compound  symmetry  system  functional  result
As2 In5 Sb3  Cm  Si dopant on a Sb site (site 2 of 3), 1 out of 9  hybrid DFT (HSE06)  computed energy separation between the highest filled and lowest empty states 0.000 eV
AgCd2AlSe4  I-42m  (100) surface, 15.0 Å film  PET-MAD-S 1.6 (machine-learned potential)  surface energy 0.58 J m-2
Te4 Ti5  I4/m  (110) slab, 7.1 Å thin film  r²SCAN+SOC  computed bandgap 0.00 eV
chalcopyrite zinc germanium nitride  -  (110) slab, 8.0 Å thin film  DFT (r2SCAN)  surface energy 1.95 J m-2
C3 Si4 Sn3  P1  neutral C vacancy (site 3 of 3), 30-atom supercell, referenced to the pure elements  DFT-PBEsol  formation energy E_f 0.54 eV
Pb5 S1 Se2 Te2  Imm2  (010) slab, 9.3 Å thin film  hybrid DFT (HSE06)  computed direct band gap 1.166 eV
Cu1 Pd1 Sc2  P4/mmm  (110) slab, 4.6 Å thin film  r²SCAN+SOC  electronic density of states near the Fermi level (within about 0.2 eV) 0.826 states/eV per atom
Ba2 I1 P7  P2_1/m  Se dopant on a P site (site 5 of 5), 1 out of 28  DFT-PBEsol  net spin magnetic moment per cell 1 Bohr magnetons; maximum site-projected spin moment 0.147 Bohr magnetons
As2 Au2 C4 Ta1 Zr7  Cm  distant pair  WC  electronic density of states near the Fermi level (within about 0.4 eV) 0.542 states/eV per atom
Pb3 S1 Se1 Te1  C2  -  GW (G₀W₀@r²SCAN)  computed bandgap 0.71 eV
Cu2 Pd1 Sc2  I4/mmm  -  DFT (r2SCAN)  a 3.299 Å; c-axis lattice parameter 14.77 Å; calculated density 6.683 g/cm3; ⟨dNN⟩ 2.686 Å; closest atom–atom distance 2.622 Å
Ag2 Hg1 Se2  C2/m  neutral interstitial F atom, 35-atom supercell, referenced to the pure elements  PET-MAD-S 1.6 (machine-learned potential)  formation energy E_f -2.15 eV